[DFT (LDA)] Y-Ga compound YGa₄ (P2₁/m, monoclinic): near-Fermi-level density of states (DOS, window half-width ≈ 0.2 eV) = 0.254 states/eV per atom
[r2SCAN+SOC] half-Heusler UPtSn: near-Fermi-level density of states (DOS, window half-width ≈ 0.2 eV) = 1.780 states/eV per atom, maximum atom-resolved spin moment = 1.927 Bohr magnetons, largest orbital moment magnitude on any atom = 1.701 Bohr magnetons
[DFT (LDA)] B2 TiPd: near-Fermi-level density of states (DOS, window half-width ≈ 0.2 eV) = 1.510 states/eV per atom, mean Fermi velocity ⟨v_F⟩ = 3.685 10⁵ m/s
[AM05] Fe-Co-Al-Ga compound Fe₂CoAl₂Ga₂ (Fmmm, orthorhombic), -4.5% equibiaxial strain in (001), other strain components zero: near-Fermi-level density of states (DOS, window half-width ≈ 0.2 eV) = 0.427 states/eV per atom
[rev-vdW-DF2] MoPt₂Te₆ (molybdenum platinum telluride) (C2/m, monoclinic): near-Fermi-level density of states (DOS, window half-width ≈ 0.2 eV) = 0.591 states/eV per atom, spin polarization ratio near the Fermi energy = -3.38 %, maximum atom-resolved spin moment = 0.882 Bohr magnetons
[DFT-r2SCAN] Ta5In2C3 (R-3m): near-Fermi-level density of states (DOS, window half-width ≈ 0.2 eV) = 0.257 states/eV per atom
[r2SCAN+D3(BJ)] VTe₃ (vanadium telluride) (Cmcm, orthorhombic), P = 0.5 GPa: near-Fermi-level density of states (DOS, window half-width ≈ 0.2 eV) = 0.447 states/eV per atom
[TM] Sr-Ag-Sn compound Sr₄Ag₃Sn (Pmm2, orthorhombic), +3% equibiaxial strain in (001), other strain components zero: near-Fermi-level density of states (DOS, window half-width ≈ 0.2 eV) = 0.741 states/eV per atom
[DFT-r2SCAN] Hf-Zr-Pt-Ni compound Hf₃Zr₃PtNi (R3, rhombohedral): near-Fermi-level density of states (DOS, window half-width ≈ 0.2 eV) = 1.106 states/eV per atom
[BEEF-vdW] Hf3S5Te (P3m1), +3.6% biaxial strain in the (0001) plane, other dimensions held: near-Fermi-level density of states (DOS, window half-width ≈ 0.2 eV) = 0.195 states/eV per atom, E(ε) − E(0) = 24.12 meV atom⁻¹, mean in-plane stress σ_∥ (positive = tensile) = 4.160 GPa
[LDA+SOC] La-Pd-Ga-Al compound La₂Pd₄GaAl₃ (P4̄m2, tetragonal), under uniaxial strain of -2.4% in the [001] direction: near-Fermi-level density of states (DOS, window half-width ≈ 0.2 eV) = 0.609 states/eV per atom, stress along the uniaxial loading direction (positive for tension) = -1.355 GPa
[DFT (LDA)] Sc₃RuGa₃Ge₂ (scandium ruthenium gallium germanide) (P6̄2m, hexagonal): near-Fermi-level density of states (DOS, window half-width ≈ 0.2 eV) = 0.314 states/eV per atom
[r2SCAN+rVV10] Ni-Rh-Al compound Ni₂RhAl₃ (P3m1, trigonal): near-Fermi-level density of states (DOS, window half-width ≈ 0.2 eV) = 0.532 states/eV per atom
[LDA+SOC] Zn2Ge (Fm-3m): near-Fermi-level density of states (DOS, window half-width ≈ 0.2 eV) = 0.220 states/eV per atom, mean Fermi velocity ⟨v_F⟩ = 10.31 10⁵ m/s
[DFT-PBEsol] In (I4/mmm): near-Fermi-level density of states (DOS, window half-width ≈ 0.2 eV) = 0.452 states/eV per atom, mean Fermi velocity ⟨v_F⟩ = 15.01 10⁵ m/s, elastic stiffness c11 = 42.45 GPa, elastic stiffness c12 = 47.44 GPa, elastic stiffness c13 = 43.16 GPa, elastic stiffness c33 = 43.86 GPa [experiment: C11 45.35 GPa (bct, single crystal, 300 K), C12 39.5 GPa (single crystal, 293 K), C13 41.51 GPa (bct, single crystal, 300 K), C33 44.4 GPa (single crystal, 293 K)]
[AM05+SOC] Co-Ru-Al compound CoRuAl (I4mm, tetragonal): near-Fermi-level density of states (DOS, window half-width ≈ 0.2 eV) = 0.860 states/eV per atom, maximum atom-resolved spin moment = 1.364 Bohr magnetons, largest orbital moment magnitude on any atom = 0.032 Bohr magnetons
[rev-vdW-DF2] SnTaSe₄ (tin tantalum selenide) (C2/m, monoclinic): near-Fermi-level density of states (DOS, window half-width ≈ 0.2 eV) = 0.387 states/eV per atom
[r2SCAN-L] CaNiO₂ (calcium nickel oxide) (P4/mmm, tetragonal), P = 12 GPa (remark: doubtful: the average over energy may be far from the value at the Fermi level itself, and can even change the other way): near-Fermi-level density of states (DOS, window half-width ≈ 0.2 eV) = 0.505 states/eV per atom
[DFT-PBEsol] Ni-Au-Sn compound Ni₃AuSn₂ (P6/mmm, hexagonal) (remark: doubtful): near-Fermi-level density of states (DOS, window half-width ≈ 0.2 eV) = 0.613 states/eV per atom
[HSEsol] Rh-Ag compound Rh₅Ag (Cmmm, orthorhombic): near-Fermi-level density of states (DOS, window half-width ≈ 0.2 eV) = 1.031 states/eV per atom
[DFT (LDA)] TaP (tantalum phosphide) (Cmcm, orthorhombic): near-Fermi-level density of states (DOS, window half-width ≈ 0.2 eV) = 0.464 states/eV per atom, mean Fermi velocity ⟨v_F⟩ = 4.651 10⁵ m/s
[DFT-HSE06] kravtsovite (PdAg₂S): near-Fermi-level density of states (DOS, window half-width ≈ 0.2 eV) = 0.075 states/eV per atom
[DFT-PBEsol] Sc2TiLaO6 (R3): near-Fermi-level density of states (DOS, window half-width ≈ 0.2 eV) = 0.525 states/eV per atom, spin polarization ratio near the Fermi energy = 98.48 %, maximum atom-resolved spin moment = 0.696 Bohr magnetons
[vdW-DF-cx] Ga₅N₄Sb (R3m, rhombohedral), (0001) plane strained biaxially by +1%: near-Fermi-level density of states (DOS, window half-width ≈ 0.2 eV) = 0.134 states/eV per atom